Simulation summary

HSE06 on r²SCAN geometries predicts that a Ga atom (with a share of the trapped electrons; neighbours O at 1.87, 1.91 and 1.97 Å; nearest metal Ga at 2.54 Å; 3.46 Å from the defect) at interstitial H (charge -1; as a hydroxyl; nearest metals Ga at 2.4 Å, In at 2.7 Å, In at 2.8 Å, Ga at 3.1 Å and Zn at 3.4 Å) in a-InGaZnO (In:Ga:Zn = 1:3:2) (remark: such values missed their lab check; a learned potential made the glass; metals trap two of the electrons, and in HSE06 such forms are almost never as stable as charge +1; the sign means little, as η is near 1) has a NQCC C_Q for Ga-71 of 18.8 MHz and an asymmetry parameter of the nuclear quadrupole interaction of 0.95.
DFT (r2SCAN) gives a Ga atom (bonded to 5 O; 3.93 Å from the defect) at an O vacancy (charge 0; the missing O was bonded to 3 Ga; nearest metals Ga at 1.4 Å, Ga at 1.5 Å, Ga at 2.1 Å, Ga at 3.2 Å and Ga at 3.3 Å) in amorphous Ga-Zn-O with Ga:Zn = 5:1 (remark: such values missed their lab check; a learned potential made the glass) a NQCC C_Q for Ga-71 of 13.2 MHz and an asymmetry parameter of the nuclear quadrupole interaction of 0.57.
r²SCAN with semicore states predicts that a Ga atom (bonded to 5 O at 1.86 to 2.05 Å) in amorphous In-Ga oxide (In:Ga = 1:1) (defect-free, quenched sample 3) (remark: such values missed their lab check; a learned potential made the glass) has a NQCC C_Q for Ga-71 of -20.4 MHz.
LAK on r²SCAN geometries predicts that a Ga atom (bonded to 4 O; 3.14 Å from the defect) at an O vacancy holding one H (charge +1; as H on metal; the missing O was bonded to 1 In, 1 Ga and 2 Zn; nearest metals Zn at 1.6 Å, In at 2.2 Å, Zn at 2.6 Å, Ga at 3.1 Å and In at 3.4 Å) in a-InGaZnO4 (cooling rate 270 K/ps) (remark: such values missed their lab check; a learned potential made the glass; includes a lasting rearrangement of the glass) has a NQCC C_Q for Ga-71 of -23.6 MHz.
LAK on r²SCAN geometries predicts that a Ga atom (bonded to 4 O; 2.64 Å from the defect) at an O vacancy (charge +2; the missing O was bonded to 2 In and 1 Ga; nearest metals In at 2.4 Å, Ga at 2.6 Å, Ga at 2.8 Å, In at 3.0 Å and Ga at 3.2 Å) in a-InGaZnO (In:Ga:Zn = 1:2:1) (remark: such values missed their lab check; a learned potential made the glass) has a NQCC C_Q for Ga-71 of 20.6 MHz.
DFT (r2SCAN) gives a Ga atom (bonded to 4 O; 3.52 Å from the defect) at interstitial H (charge -1; as a hydroxyl; nearest metals Ga at 2.3 Å, In at 2.6 Å, Ga at 2.7 Å, In at 3.0 Å and Ga at 3.5 Å) in amorphous In-Ga oxide (In:Ga = 2:1) (remark: such values missed their lab check; a learned potential made the glass; it may ionize in a larger cell; metals trap two of the electrons, and in HSE06 such forms are almost never as stable as charge +1; includes a lasting rearrangement of the glass) a NQCC C_Q for Ga-71 of 32.2 MHz and an asymmetry parameter of the nuclear quadrupole interaction of 0.30.
DFT (r2SCAN) predicts that a Ga atom (bonded to 4 O; 3.28 Å from the defect) at interstitial H (charge +1; as a hydroxyl; nearest metals Ga at 2.4 Å, Ga at 2.5 Å, Ga at 2.8 Å, Ga at 3.3 Å and Ga at 3.3 Å) in amorphous Ga2O3 (remark: such values missed their lab check; a learned potential made the glass; includes a lasting rearrangement of the glass; the sign means little, as η is near 1) has a NQCC C_Q for Ga-71 of 27.8 MHz and an asymmetry parameter of the nuclear quadrupole interaction of 0.97.
r²SCAN with semicore states predicts that a Ga atom (bonded to 5 O at 1.84 to 2.19 Å) in a-InGaZnO (In:Ga:Zn = 1:1:2) (quenched structure 3, no defects) (remark: such values missed their lab check; a learned potential made the glass) has a NQCC C_Q for Ga-71 of -22.0 MHz.
HSE06 on r²SCAN geometries predicts that a Ga atom (bonded to 4 O; 3.60 Å from the defect) at interstitial H (charge -1; as a hydroxyl; nearest metals Ga at 2.5 Å, Ga at 2.5 Å, Zn at 2.6 Å, Zn at 2.7 Å and Ga at 3.1 Å) in amorphous Ga-Zn oxide (Ga:Zn = 2:1) (remark: such values missed their lab check; a learned potential made the glass; metals trap two of the electrons, and in HSE06 such forms are almost never as stable as charge +1; includes a lasting rearrangement of the glass; the sign means little, as η is near 1) has a NQCC C_Q for Ga-71 of -6.4 MHz.
HSE06 on r²SCAN geometries gives a Ga atom (bonded to 4 O; 3.00 Å from the defect) at interstitial H (charge -1; as H on metal; nearest metals In at 1.8 Å, In at 2.0 Å, In at 2.9 Å, In at 3.0 Å and Ga at 3.0 Å) in a-InGaZnO (In:Ga:Zn = 4:1:1) (remark: such values missed their lab check; a learned potential made the glass; usually not the lowest form at this charge) a NQCC C_Q for Ga-71 of 17.3 MHz.
LAK on r²SCAN geometries gives a Ga atom (bonded to 4 O; 3.93 Å from the defect) at an O vacancy (charge +2; the missing O was bonded to 1 Ga and 2 Zn; nearest metals Zn at 2.1 Å, Ga at 2.5 Å, Zn at 2.5 Å, Ga at 2.6 Å and Ga at 3.7 Å) in amorphous Ga-Zn oxide (Ga:Zn = 1:2) (remark: such values missed their lab check; a learned potential made the glass) a NQCC C_Q for Ga-71 of -10.5 MHz.
DFT (r2SCAN) predicts that a Ga atom (bonded to 4 O at 1.83 to 1.87 Å) in a-InGaZnO (In:Ga:Zn = 1:1:4) (quenched structure 2, no defects) (remark: such values missed their lab check; a learned potential made the glass) has a NQCC C_Q for Ga-71 of 14.7 MHz and an asymmetry parameter of the nuclear quadrupole interaction of 0.28.
HSE06 on r²SCAN geometries predicts that a Ga atom (neighbours O at 1.81, 1.84, 1.90 and 2.30 Å; H at 1.69 Å; nearest metal Zn at 2.93 Å; 1.69 Å from the defect) at interstitial H (charge -1; as H on metal; nearest metals Ga at 1.7 Å, Ga at 1.7 Å, Ga at 2.8 Å, Ga at 3.1 Å and Zn at 3.3 Å) in a-InGaZnO (In:Ga:Zn = 2:1:1) (remark: such values missed their lab check; a learned potential made the glass; usually not the lowest form at this charge; the sign means little, as η is near 1) has a NQCC C_Q for Ga-71 of -19.2 MHz and an asymmetry parameter of the nuclear quadrupole interaction of 0.92.
LAK on r²SCAN geometries predicts that a Ga atom (bonded to 4 O; 3.49 Å from the defect) at interstitial H (charge -1; as H on metal; nearest metals Zn at 1.6 Å, Ga at 2.6 Å, Zn at 2.6 Å, Zn at 3.0 Å and Ga at 3.1 Å) in amorphous Ga-Zn-O with Ga:Zn = 1:1 (remark: such values missed their lab check; a learned potential made the glass; usually not the lowest form at this charge) has a NQCC C_Q for Ga-71 of -16.2 MHz.
HSE06 on r²SCAN geometries gives a Ga atom (neighbours O at 1.84, 1.90, 1.94, 1.96 and 2.03 Å; nearest metal Ga at 2.92 Å; 2.51 Å from the defect) at interstitial H (charge +1; as a hydroxyl; nearest metals Ga at 2.5 Å, Ga at 2.5 Å, Ga at 2.7 Å, Ga at 2.7 Å and Ga at 2.8 Å) in a-InGaZnO (In:Ga:Zn = 1:4:1) (remark: such values missed their lab check; a learned potential made the glass) a NQCC C_Q for Ga-71 of 16.9 MHz and an asymmetry parameter of the nuclear quadrupole interaction of 0.09.
HSE06 on r²SCAN geometries gives a Ga atom (neighbours O at 1.80, 1.84 and 1.85 Å; H at 1.62 Å; nearest metal Ga at 3.15 Å; 1.62 Å from the defect) at an O vacancy holding two H (charge 0; as two H on metals; the missing O was bonded to 2 In and 2 Ga; nearest metals Ga at 2.1 Å, In at 2.1 Å, Ga at 2.2 Å, In at 2.5 Å and Ga at 3.3 Å) in amorphous In-Ga oxide (In:Ga = 3:1) (remark: such values missed their lab check; a learned potential made the glass) a NQCC C_Q for Ga-71 of -14.7 MHz and an asymmetry parameter of the nuclear quadrupole interaction of 0.36.